Relaxed structures from a DFT study of Pt at the coincidence interface of Mo(110) with O-terminated α-quartz SiO2(0001)

They can include metastable forms and reference structures, such as a clean host or a free molecule. Learned potentials proposed many of the starting structures, and made any amorphous part.

A periodic cell (Mo101O72PtSi30), relaxed in r2SCAN with the first 35 atoms held:
204
Lattice="-5.4572 7.7176 0 -11.8239 -5.1451 0 0.0711 -0.8247 23.7967" pbc="T T T"
Mo -11.497 -1.322 0.016
Mo -6.066 6.372 0.036
Mo -10.755 -3.882 0.142
Mo -14.227 -1.244 0.085
Mo -3.311 -1.147 0.101
Mo -9.755 1.146 0.109
Mo -10.728 4.047 0.104
Mo -8.928 -1.288 0.152
Mo -15.163 1.236 0.177
Mo -4.249 1.394 0.173
Mo -5.194 3.97 0.153
Si -12.531 -2.792 21.05
Si -7.523 -2.19 21.165
Si -2.848 -1.933 21.163
Si -14.877 1.474 21.179
Si -10.098 1.715 21.177
Si -5.642 1.717 21.191
O -11.284 -2.181 21.86
O -13.486 1.748 22.001
O -7.02 1.66 22.048
O -8.462 -3.113 22.134
O -4.182 -2.129 22.053
O -1.855 1.932 22.136
O -6.837 -1.115 22.19
O -10.925 0.724 22.181
O -9.459 2.805 22.216
O -1.784 -1.354 22.317
O -4.506 1.902 22.337
O -16.039 1.476 22.351
Mo -13.236 3.101 23.634
Mo -7.103 0.399 23.694
Mo -1.542 0.508 23.728
Mo -12.432 0.595 23.664
Mo -7.851 2.904 23.659
Mo -5.852 -2.061 23.792
Mo -11.586 2.619 2.143
Mo -11.58 -5.105 2.208
Mo -9.722 -2.566 2.226
Mo -7.018 -2.511 2.25
Mo -13.322 0.015 2.229
Mo -10.665 0.046 2.242
Mo -7.89 -0.004 2.248
Mo -5.203 0.037 2.209
Mo -14.248 2.587 2.198
Mo -8.794 2.593 2.156
Mo -6.12 2.617 2.204
Mo -3.34 2.594 2.225
Mo -9.715 5.157 2.215
Mo -7.018 5.182 2.21
Mo -12.468 -2.543 2.252
Mo -2.427 0.028 2.28
Mo -4.252 5.175 2.262
Mo -9.743 1.321 4.439
Mo -7.005 1.313 4.45
Mo -10.622 3.88 4.436
Mo -7.914 3.88 4.447
Mo -10.626 -3.839 4.469
Mo -14.271 -1.251 4.476
Mo -11.542 -1.275 4.475
Mo -6.081 -1.273 4.45
Mo -3.365 -1.256 4.463
Mo -8.828 -1.246 4.458
Mo -15.181 1.318 4.457
Mo -12.451 1.323 4.457
Mo -4.277 1.315 4.465
Mo -1.542 1.313 4.46
Mo -13.35 3.882 4.453
Mo -5.186 3.877 4.465
Mo -6.081 6.44 4.473
Mo -11.536 -5.105 6.679
Mo -9.723 -2.552 6.687
Mo -12.45 -2.542 6.673
Mo -6.999 -2.547 6.676
Mo -13.368 0.017 6.678
Mo -10.628 0.047 6.667
Mo -7.908 0.024 6.671
Mo -5.179 0.028 6.679
Mo -2.451 0.009 6.665
Mo -14.28 2.602 6.695
Mo -11.55 2.603 6.692
Mo -8.817 2.612 6.681
Mo -6.092 2.601 6.684
Mo -3.357 2.599 6.685
Mo -9.728 5.157 6.686
Mo -6.996 5.17 6.689
Mo -4.257 5.164 6.703
Mo -10.619 -3.808 8.938
Mo -6.07 -1.278 8.903
Mo -3.368 -1.268 8.928
Mo -11.519 -1.189 8.904
Mo -8.862 -1.241 8.913
Mo -15.18 1.314 8.911
Mo -12.455 1.312 8.892
Mo -9.717 1.32 8.938
Mo -7.02 1.325 8.896
Mo -4.219 1.288 8.899
Mo -1.565 1.254 8.893
Mo -10.624 3.874 8.946
Mo -5.163 3.888 8.948
Mo -6.084 6.46 8.886
Mo -14.285 -1.277 8.953
Mo -13.378 3.889 8.961
Mo -7.926 3.897 8.951
Pt -12.463 -2.536 10.901
Mo -5.18 0.054 10.95
Mo -7.003 5.315 10.944
Mo -7.908 -0.021 10.965
Mo -11.539 2.472 10.951
Mo -11.431 -5.145 11.052
Mo -7.096 -2.379 11.109
Mo -13.471 0.098 11.085
Mo -5.993 2.423 11.056
Mo -2.24 0.17 11.221
Mo -14.218 2.613 11.169
Mo -8.812 2.746 11.248
Mo -4.316 5.17 11.158
Mo -9.579 -2.517 11.276
Mo -10.843 -0.117 11.27
Mo -3.528 2.579 11.259
Mo -9.763 4.997 11.255
O -4.057 -0.826 12.483
O -10.146 -4.161 12.583
O -14.758 -0.902 12.582
O -8.994 0.81 12.55
O -12.686 2.734 12.713
O -7.218 2.845 12.718
O -5.842 5.074 12.698
O -5.861 -2.782 12.801
O -10.166 -1.383 12.936
O -12.458 0.064 12.911
O -0.623 0.068 12.869
O -2.973 1.391 12.887
Si -3.679 0.188 13.72
Si -11.918 3.734 13.734
Si -6.482 3.952 13.668
Si -11.162 -4.743 13.793
Si -13.582 -0.733 13.762
Si -9.308 -0.262 13.759
O -13.018 -2.134 14.287
O -15.77 1.728 14.346
O -7.994 -0.873 14.48
O -10.731 2.98 14.545
O -5.304 3.22 14.492
O -4.94 0.641 14.617
O -2.638 -0.548 14.696
O -7.523 4.59 14.713
O -7.535 -3.43 14.812
O -10.195 0.429 14.906
O -11.503 -3.93 15.146
O -14.176 -0.075 15.106
Si -5.4 1.937 15.465
Si -7.796 -2.043 15.593
Si -8.066 5.826 15.582
Si -12.504 -2.772 15.67
Si -15.222 1.011 15.674
Si -10.526 1.817 15.654
O -4.088 -2.298 16.05
O -6.902 1.711 15.982
O -4.657 5.497 16.443
O -9.121 -2.178 16.476
O -11.869 1.6 16.492
O -11.684 -1.753 16.619
O -6.567 -1.727 16.572
O -1.912 1.838 16.569
O -14.435 1.959 16.725
O -9.341 2.193 16.68
O -4.484 2.241 16.738
O -7.158 6.147 16.867
Si -5.127 -1.973 17.231
Si -7.867 1.909 17.258
Si -10.334 -1.907 17.494
Si -3.106 2.333 17.547
Si -5.701 6.061 17.541
Si -13.047 1.833 17.552
O -11.572 -5.368 18.046
O -4.702 -0.606 17.965
O -14.736 -1.306 18.083
O -7.783 0.565 18.159
O -7.436 3.171 18.168
O -10.554 4.517 18.282
O -10.102 -0.556 18.355
O -12.795 3.206 18.373
O -10.414 -3.124 18.532
O -13.076 0.607 18.6
O -3.233 1.381 18.838
O -5.793 5.109 18.828
Si -10.954 -4.46 19.22
Si -8.778 -0.167 19.208
Si -13.911 -0.591 19.278
Si -4.076 0.083 19.273
Si -11.526 3.674 19.264
Si -6.688 3.904 19.394
O -8.193 -1.515 19.862
O -10.851 2.366 19.909
O -12.971 -1.696 19.952
O -3.002 -0.874 19.98
O -15.193 2.567 20.034
O -5.656 2.942 20.155
O -12.135 -4.149 20.267
O -5.283 0.413 20.302
O -14.858 0.031 20.437
O -8.988 0.818 20.446
O -6.4 -3.135 20.532
O -7.763 4.426 20.483

A periodic cell (Mo100O72PtSi30), relaxed in r2SCAN with the first 35 atoms held:
203
Lattice="-5.4572 7.7176 0 -11.8239 -5.1451 0 0.0711 -0.8247 23.7967" pbc="T T T"
Mo -11.497 -1.322 0.016
Mo -6.066 6.372 0.036
Mo -10.755 -3.882 0.142
Mo -14.227 -1.244 0.085
Mo -3.311 -1.147 0.101
Mo -9.755 1.146 0.109
Mo -10.728 4.047 0.104
Mo -8.928 -1.288 0.152
Mo -15.163 1.236 0.177
Mo -4.249 1.394 0.173
Mo -5.194 3.97 0.153
Si -12.531 -2.792 21.05
Si -7.523 -2.19 21.165
Si -2.848 -1.933 21.163
Si -14.877 1.474 21.179
Si -10.098 1.715 21.177
Si -5.642 1.717 21.191
O -11.284 -2.181 21.86
O -13.486 1.748 22.001
O -7.02 1.66 22.048
O -8.462 -3.113 22.134
O -4.182 -2.129 22.053
O -1.855 1.932 22.136
O -6.837 -1.115 22.19
O -10.925 0.724 22.181
O -9.459 2.805 22.216
O -1.784 -1.354 22.317
O -4.506 1.902 22.337
O -16.039 1.476 22.351
Mo -13.236 3.101 23.634
Mo -7.103 0.399 23.694
Mo -1.542 0.508 23.728
Mo -12.432 0.595 23.664
Mo -7.851 2.904 23.659
Mo -5.852 -2.061 23.792
Mo -11.586 2.619 2.146
Mo -11.582 -5.104 2.208
Mo -9.725 -2.563 2.227
Mo -13.322 0.014 2.23
Mo -10.666 0.046 2.247
Mo -5.206 0.038 2.209
Mo -14.249 2.587 2.201
Mo -8.798 2.594 2.159
Mo -6.123 2.616 2.208
Mo -3.339 2.595 2.228
Mo -9.716 5.157 2.215
Mo -7.02 5.182 2.211
Mo -12.468 -2.542 2.255
Mo -7.021 -2.511 2.254
Mo -7.892 -0.004 2.252
Mo -2.429 0.028 2.284
Mo -4.255 5.175 2.263
Mo -9.743 1.322 4.443
Mo -13.36 3.888 4.45
Mo -10.627 3.88 4.444
Mo -7.918 3.881 4.449
Mo -10.634 -3.837 4.473
Mo -14.27 -1.256 4.473
Mo -11.544 -1.276 4.485
Mo -6.083 -1.269 4.456
Mo -3.368 -1.254 4.462
Mo -8.837 -1.241 4.468
Mo -15.183 1.316 4.457
Mo -12.45 1.318 4.466
Mo -7.01 1.314 4.453
Mo -4.276 1.312 4.474
Mo -1.545 1.316 4.465
Mo -5.187 3.873 4.464
Mo -6.087 6.444 4.477
Mo -11.549 -5.099 6.678
Mo -12.45 -2.539 6.703
Mo -9.724 -2.55 6.708
Mo -7.013 -2.544 6.669
Mo -13.369 0.007 6.671
Mo -10.64 0.036 6.704
Mo -7.924 0.029 6.686
Mo -5.185 0.031 6.683
Mo -2.44 0.026 6.698
Mo -14.286 2.605 6.681
Mo -11.561 2.603 6.683
Mo -8.833 2.603 6.691
Mo -6.1 2.605 6.685
Mo -3.357 2.595 6.695
Mo -9.722 5.174 6.675
Mo -7 5.171 6.687
Mo -4.264 5.166 6.69
Mo -12.499 1.288 8.831
Mo -10.621 -3.817 8.926
Mo -14.279 -1.268 8.943
Mo -6.086 -1.285 8.896
Mo -3.375 -1.258 8.927
Mo -8.864 -1.223 8.91
Mo -15.19 1.316 8.873
Mo -7.031 1.326 8.902
Mo -4.227 1.284 8.897
Mo -10.617 3.929 8.904
Mo -5.166 3.893 8.93
Mo -6.083 6.456 8.872
Mo -11.553 -1.256 9.05
Mo -9.775 1.34 8.988
Mo -1.519 1.327 9.007
Mo -13.372 3.872 8.972
Mo -7.933 3.886 8.969
Pt -11.428 2.472 10.911
Mo -6.989 5.31 10.931
Mo -11.489 -5.137 11.03
Mo -7.874 -0.018 10.987
Mo -5.22 0.035 10.953
Mo -13.382 0.147 11.015
Mo -5.963 2.431 11.034
Mo -7.152 -2.405 11.094
Mo -4.27 5.201 11.117
Mo -9.644 -2.49 11.222
Mo -2.295 0.056 11.154
Mo -3.496 2.541 11.201
Mo -14.249 2.568 11.173
Mo -10.719 -0.138 11.268
Mo -8.736 2.778 11.347
Mo -9.812 4.896 11.281
O -10.235 -4.119 12.506
O -14.667 -0.951 12.483
O -4.135 -0.856 12.499
O -8.937 0.792 12.603
O -7.161 2.828 12.739
O -5.782 5.04 12.655
O -5.941 -2.87 12.774
O -12.386 0.01 12.818
O -0.652 0.081 12.834
O -2.966 1.358 12.821
O -12.932 2.704 12.775
O -10.141 -1.408 12.935
Si -13.535 -0.739 13.692
Si -3.693 0.187 13.688
Si -12.009 3.644 13.709
Si -6.438 3.964 13.665
Si -11.195 -4.722 13.761
Si -9.273 -0.304 13.779
O -12.999 -2.126 14.27
O -15.765 1.767 14.292
O -7.96 -0.927 14.483
O -10.791 2.865 14.46
O -5.272 3.25 14.517
O -4.932 0.673 14.598
O -2.65 -0.534 14.676
O -7.499 4.624 14.67
O -7.511 -3.475 14.874
O -10.172 0.359 14.933
O -14.15 -0.026 14.998
O -11.524 -3.938 15.132
Si -5.392 1.95 15.468
Si -7.77 -2.075 15.62
Si -15.196 1.038 15.609
Si -10.532 1.77 15.624
Si -8.053 5.84 15.559
Si -12.508 -2.766 15.661
O -4.063 -2.31 16.05
O -6.901 1.724 15.967
O -4.622 5.517 16.392
O -9.106 -2.176 16.493
O -11.852 1.552 16.496
O -1.926 1.853 16.549
O -11.679 -1.762 16.615
O -6.545 -1.737 16.596
O -9.343 2.209 16.624
O -14.408 1.965 16.677
O -4.497 2.234 16.761
O -7.125 6.161 16.829
Si -5.098 -1.983 17.237
Si -7.882 1.911 17.234
Si -10.332 -1.91 17.497
Si -13.039 1.83 17.534
Si -3.108 2.337 17.548
Si -5.669 6.052 17.505
O -11.55 -5.387 18.049
O -4.67 -0.61 17.962
O -14.733 -1.301 18.078
O -7.81 0.563 18.131
O -7.46 3.162 18.164
O -12.774 3.209 18.342
O -10.525 4.512 18.294
O -10.116 -0.561 18.366
O -10.415 -3.131 18.529
O -13.095 0.621 18.601
O -3.218 1.386 18.842
O -5.775 5.072 18.771
Si -10.951 -4.465 19.221
Si -8.784 -0.165 19.203
Si -13.915 -0.588 19.278
Si -4.066 0.088 19.274
Si -11.519 3.672 19.257
Si -6.688 3.898 19.374
O -8.194 -1.507 19.865
O -10.861 2.362 19.913
O -12.974 -1.691 19.955
O -2.994 -0.861 19.991
O -15.188 2.573 20.039
O -5.662 2.939 20.149
O -12.137 -4.148 20.262
O -5.28 0.417 20.295
O -14.865 0.03 20.437
O -8.985 0.828 20.438
O -6.407 -3.135 20.521
O -7.751 4.44 20.465

A periodic cell (Mo100O72PtSi30), relaxed in r2SCAN with the first 35 atoms held:
203
Lattice="-5.4572 7.7176 0 -11.8239 -5.1451 0 0.0711 -0.8247 23.7967" pbc="T T T"
Mo -11.497 -1.322 0.016
Mo -6.066 6.372 0.036
Mo -10.755 -3.882 0.142
Mo -14.227 -1.244 0.085
Mo -3.311 -1.147 0.101
Mo -9.755 1.146 0.109
Mo -10.728 4.047 0.104
Mo -8.928 -1.288 0.152
Mo -15.163 1.236 0.177
Mo -4.249 1.394 0.173
Mo -5.194 3.97 0.153
Si -12.531 -2.792 21.05
Si -7.523 -2.19 21.165
Si -2.848 -1.933 21.163
Si -14.877 1.474 21.179
Si -10.098 1.715 21.177
Si -5.642 1.717 21.191
O -11.284 -2.181 21.86
O -13.486 1.748 22.001
O -7.02 1.66 22.048
O -8.462 -3.113 22.134
O -4.182 -2.129 22.053
O -1.855 1.932 22.136
O -6.837 -1.115 22.19
O -10.925 0.724 22.181
O -9.459 2.805 22.216
O -1.784 -1.354 22.317
O -4.506 1.902 22.337
O -16.039 1.476 22.351
Mo -13.236 3.101 23.634
Mo -7.103 0.399 23.694
Mo -1.542 0.508 23.728
Mo -12.432 0.595 23.664
Mo -7.851 2.904 23.659
Mo -5.852 -2.061 23.792
Mo -11.584 2.624 2.145
Mo -11.581 -5.102 2.209
Mo -9.723 -2.565 2.228
Mo -13.32 0.017 2.231
Mo -10.663 0.048 2.246
Mo -7.887 -0.003 2.25
Mo -5.2 0.037 2.212
Mo -14.245 2.588 2.2
Mo -8.793 2.593 2.157
Mo -6.118 2.618 2.207
Mo -3.337 2.594 2.226
Mo -9.712 5.159 2.217
Mo -7.017 5.184 2.21
Mo -12.469 -2.54 2.254
Mo -7.017 -2.509 2.254
Mo -2.425 0.029 2.285
Mo -4.252 5.176 2.265
Mo -9.741 1.323 4.441
Mo -10.62 3.881 4.438
Mo -10.627 -3.831 4.464
Mo -14.265 -1.252 4.48
Mo -11.541 -1.277 4.48
Mo -6.078 -1.27 4.452
Mo -3.364 -1.255 4.466
Mo -8.832 -1.24 4.466
Mo -15.182 1.324 4.456
Mo -12.445 1.32 4.462
Mo -7.004 1.313 4.455
Mo -4.268 1.311 4.475
Mo -1.542 1.316 4.47
Mo -13.351 3.888 4.454
Mo -7.91 3.883 4.454
Mo -5.177 3.874 4.46
Mo -6.083 6.447 4.481
Mo -11.54 -5.092 6.674
Mo -12.451 -2.54 6.701
Mo -9.724 -2.545 6.699
Mo -6.993 -2.546 6.676
Mo -13.359 0.016 6.676
Mo -10.643 0.032 6.702
Mo -7.905 0.023 6.673
Mo -5.163 0.026 6.695
Mo -2.44 0.024 6.7
Mo -14.276 2.604 6.683
Mo -11.547 2.605 6.692
Mo -8.827 2.597 6.67
Mo -6.079 2.6 6.676
Mo -3.358 2.603 6.704
Mo -9.716 5.169 6.693
Mo -6.986 5.171 6.682
Mo -4.255 5.163 6.687
Mo -6.044 6.494 8.828
Mo -10.625 -3.812 8.931
Mo -14.283 -1.266 8.934
Mo -6.064 -1.275 8.908
Mo -8.856 -1.232 8.911
Mo -15.172 1.32 8.874
Mo -12.46 1.322 8.88
Mo -9.713 1.308 8.936
Mo -7.005 1.336 8.891
Mo -4.22 1.273 8.893
Mo -7.934 3.836 8.899
Mo -13.377 3.888 8.947
Mo -11.571 -1.26 9.022
Mo -3.307 -1.291 8.979
Mo -1.537 1.324 9.031
Mo -10.617 3.886 8.965
Mo -5.169 3.91 8.953
Mo -11.553 2.48 10.939
Pt -7.133 5.293 10.902
Mo -11.519 -5.182 10.99
Mo -7.873 -0.003 10.968
Mo -13.419 0.099 11.05
Mo -5.211 0.052 10.969
Mo -5.94 2.444 11.044
Mo -7.126 -2.385 11.084
Mo -14.264 2.6 11.138
Mo -4.278 5.231 11.137
Mo -9.614 -2.481 11.224
Mo -10.78 0.008 11.192
Mo -2.354 0.189 11.217
Mo -3.455 2.546 11.2
Mo -8.754 2.853 11.266
Mo -9.824 4.981 11.35
O -10.239 -4.099 12.511
O -14.68 -0.953 12.488
O -4.12 -0.81 12.541
O -8.93 0.83 12.559
O -12.748 2.761 12.677
O -7.151 2.883 12.707
O -5.635 5.069 12.699
O -5.909 -2.785 12.813
O -0.669 0.072 12.802
O -10.179 -1.349 12.867
O -12.44 0.056 12.863
O -2.985 1.415 12.889
Si -6.416 4.018 13.632
Si -11.211 -4.718 13.736
Si -13.564 -0.731 13.721
Si -9.306 -0.264 13.727
Si -3.713 0.232 13.741
Si -11.969 3.718 13.731
O -12.997 -2.113 14.272
O -15.753 1.792 14.283
O -8.012 -0.906 14.458
O -10.782 2.947 14.523
O -5.31 3.267 14.542
O -4.977 0.69 14.625
O -7.5 4.7 14.608
O -2.665 -0.47 14.733
O -7.575 -3.455 14.82
O -10.198 0.412 14.881
O -14.207 -0.051 15.028
O -11.574 -3.962 15.118
Si -5.442 1.973 15.486
Si -7.809 -2.054 15.589
Si -15.232 1.048 15.611
Si -10.553 1.789 15.635
Si -8.064 5.863 15.554
Si -12.535 -2.776 15.659
O -4.074 -2.308 16.029
O -6.953 1.739 15.972
O -4.668 5.537 16.379
O -9.125 -2.165 16.488
O -6.557 -1.743 16.541
O -11.893 1.548 16.469
O -1.973 1.868 16.533
O -11.698 -1.786 16.622
O -14.44 1.964 16.688
O -9.386 2.187 16.674
O -4.55 2.242 16.787
O -7.162 6.147 16.852
Si -5.12 -1.987 17.21
Si -7.912 1.904 17.256
Si -10.348 -1.918 17.5
Si -13.063 1.82 17.531
Si -3.145 2.338 17.549
Si -5.7 6.054 17.511
O -4.704 -0.623 17.958
O -11.579 -5.386 18.055
O -14.764 -1.305 18.092
O -7.819 0.545 18.133
O -7.484 3.149 18.188
O -12.789 3.193 18.347
O -10.555 4.504 18.262
O -10.134 -0.57 18.372
O -10.413 -3.142 18.527
O -13.105 0.605 18.591
O -3.231 1.368 18.83
O -5.785 5.065 18.771
Si -10.959 -4.472 19.222
Si -8.799 -0.175 19.206
Si -11.529 3.668 19.249
Si -13.926 -0.596 19.279
Si -4.083 0.074 19.266
Si -6.693 3.892 19.381
O -12.978 -1.7 19.948
O -8.209 -1.515 19.87
O -10.861 2.366 19.913
O -3.007 -0.876 19.979
O -15.193 2.562 20.031
O -5.658 2.937 20.149
O -12.136 -4.151 20.27
O -5.286 0.413 20.297
O -14.863 0.026 20.446
O -8.989 0.825 20.436
O -6.407 -3.129 20.509
O -7.747 4.435 20.48

A periodic cell (Mo100O72PtSi30), relaxed in r2SCAN with the first 35 atoms held:
203
Lattice="-5.4572 7.7176 0 -11.8239 -5.1451 0 0.0711 -0.8247 23.7967" pbc="T T T"
Mo -11.497 -1.322 0.016
Mo -6.066 6.372 0.036
Mo -10.755 -3.882 0.142
Mo -14.227 -1.244 0.085
Mo -3.311 -1.147 0.101
Mo -9.755 1.146 0.109
Mo -10.728 4.047 0.104
Mo -8.928 -1.288 0.152
Mo -15.163 1.236 0.177
Mo -4.249 1.394 0.173
Mo -5.194 3.97 0.153
Si -12.531 -2.792 21.05
Si -7.523 -2.19 21.165
Si -2.848 -1.933 21.163
Si -14.877 1.474 21.179
Si -10.098 1.715 21.177
Si -5.642 1.717 21.191
O -11.284 -2.181 21.86
O -13.486 1.748 22.001
O -7.02 1.66 22.048
O -8.462 -3.113 22.134
O -4.182 -2.129 22.053
O -1.855 1.932 22.136
O -6.837 -1.115 22.19
O -10.925 0.724 22.181
O -9.459 2.805 22.216
O -1.784 -1.354 22.317
O -4.506 1.902 22.337
O -16.039 1.476 22.351
Mo -13.236 3.101 23.634
Mo -7.103 0.399 23.694
Mo -1.542 0.508 23.728
Mo -12.432 0.595 23.664
Mo -7.851 2.904 23.659
Mo -5.852 -2.061 23.792
Mo -11.588 2.622 2.144
Mo -11.58 -5.104 2.21
Mo -9.726 -2.563 2.231
Mo -13.322 0.017 2.235
Mo -10.667 0.046 2.244
Mo -7.891 -0.006 2.249
Mo -5.204 0.036 2.21
Mo -14.253 2.59 2.204
Mo -8.795 2.593 2.158
Mo -6.122 2.617 2.202
Mo -3.338 2.596 2.227
Mo -9.716 5.157 2.215
Mo -7.02 5.185 2.21
Mo -12.469 -2.54 2.259
Mo -7.023 -2.512 2.252
Mo -2.424 0.028 2.284
Mo -4.254 5.177 2.264
Mo -9.745 1.319 4.441
Mo -10.626 3.879 4.441
Mo -7.915 3.882 4.445
Mo -10.644 -3.828 4.491
Mo -11.547 -1.277 4.492
Mo -6.083 -1.272 4.453
Mo -3.367 -1.255 4.461
Mo -14.273 -1.247 4.481
Mo -8.84 -1.242 4.469
Mo -15.187 1.325 4.461
Mo -12.447 1.325 4.454
Mo -7.008 1.315 4.45
Mo -4.282 1.305 4.455
Mo -1.542 1.315 4.465
Mo -13.359 3.887 4.457
Mo -5.194 3.882 4.457
Mo -6.078 6.443 4.488
Mo -3.388 2.578 6.624
Mo -11.543 -5.095 6.696
Mo -9.733 -2.55 6.708
Mo -12.484 -2.518 6.74
Mo -7.005 -2.546 6.671
Mo -13.365 0.036 6.656
Mo -10.647 0.029 6.709
Mo -7.914 0.018 6.673
Mo -5.179 0.031 6.672
Mo -2.432 0.035 6.705
Mo -14.279 2.604 6.692
Mo -11.549 2.603 6.687
Mo -8.817 2.607 6.679
Mo -6.093 2.603 6.677
Mo -9.723 5.165 6.683
Mo -7 5.184 6.682
Mo -4.249 5.16 6.72
Mo -10.621 -3.792 8.946
Pt -14.306 -1.377 8.905
Mo -6.063 -1.278 8.894
Mo -3.366 -1.255 8.915
Mo -8.843 -1.231 8.918
Mo -15.192 1.332 8.919
Mo -12.471 1.285 8.876
Mo -9.715 1.313 8.924
Mo -7.006 1.336 8.894
Mo -4.184 1.325 8.897
Mo -10.632 3.868 8.932
Mo -7.941 3.898 8.949
Mo -5.222 3.919 8.935
Mo -6.085 6.452 8.884
Mo -1.483 1.286 9.036
Mo -13.371 3.877 8.952
Mo -11.524 -1.248 9.053
Mo -5.184 0.028 10.943
Mo -11.538 2.474 10.933
Mo -11.469 -5.124 11.04
Mo -7.859 0.004 10.965
Mo -13.357 0.089 11.028
Mo -5.954 2.43 11.049
Mo -6.999 5.315 10.959
Mo -7.106 -2.398 11.103
Mo -4.279 5.146 11.079
Mo -9.565 -2.481 11.235
Mo -10.789 -0.011 11.22
Mo -2.245 0.052 11.184
Mo -3.551 2.481 11.241
Mo -14.23 2.573 11.152
Mo -8.798 2.77 11.255
Mo -9.776 4.976 11.264
O -14.655 -0.989 12.448
O -10.19 -4.117 12.525
O -4.098 -0.841 12.501
O -8.91 0.819 12.571
O -12.713 2.759 12.683
O -7.185 2.882 12.698
O -5.771 5.078 12.675
O -5.875 -2.783 12.806
O -0.625 0.109 12.845
O -10.167 -1.356 12.881
O -12.45 0.073 12.869
O -2.96 1.369 12.866
Si -13.572 -0.753 13.7
Si -9.29 -0.272 13.738
Si -3.684 0.187 13.712
Si -11.929 3.724 13.728
Si -6.439 3.975 13.653
Si -11.163 -4.709 13.771
O -12.972 -2.123 14.258
O -15.739 1.774 14.302
O -7.996 -0.915 14.466
O -10.743 2.951 14.521
O -5.28 3.226 14.489
O -4.933 0.65 14.619
O -2.636 -0.54 14.689
O -7.483 4.62 14.691
O -7.539 -3.461 14.823
O -10.182 0.409 14.888
O -14.227 -0.101 15.018
O -11.505 -3.931 15.143
Si -5.399 1.945 15.461
Si -7.793 -2.065 15.594
Si -15.223 1.013 15.621
Si -10.522 1.794 15.635
Si -8.055 5.834 15.572
Si -12.501 -2.76 15.655
O -4.073 -2.311 16.041
O -6.906 1.72 15.967
O -4.671 5.522 16.388
O -9.115 -2.186 16.484
O -11.86 1.563 16.477
O -1.929 1.862 16.534
O -11.682 -1.754 16.618
O -6.555 -1.741 16.558
O -14.417 1.925 16.689
O -9.343 2.187 16.662
O -4.502 2.248 16.75
O -7.159 6.161 16.866
Si -5.116 -1.985 17.222
Si -7.87 1.905 17.247
Si -10.333 -1.908 17.495
Si -13.039 1.813 17.533
Si -3.112 2.338 17.536
Si -5.694 6.062 17.52
O -11.559 -5.377 18.048
O -4.695 -0.619 17.96
O -14.74 -1.302 18.079
O -7.787 0.559 18.145
O -7.445 3.162 18.166
O -12.787 3.192 18.346
O -10.55 4.505 18.274
O -10.104 -0.556 18.355
O -10.417 -3.125 18.533
O -13.076 0.602 18.597
O -3.222 1.374 18.82
O -5.777 5.086 18.791
Si -10.952 -4.462 19.222
Si -8.778 -0.165 19.204
Si -13.914 -0.593 19.276
Si -4.073 0.082 19.265
Si -11.529 3.667 19.252
Si -6.684 3.901 19.382
O -8.199 -1.51 19.867
O -10.861 2.363 19.913
O -12.976 -1.699 19.95
O -3.001 -0.867 19.986
O -15.19 2.57 20.037
O -5.656 2.944 20.156
O -12.136 -4.15 20.267
O -5.281 0.419 20.292
O -14.86 0.032 20.434
O -8.986 0.828 20.437
O -6.409 -3.136 20.515
O -7.754 4.436 20.471
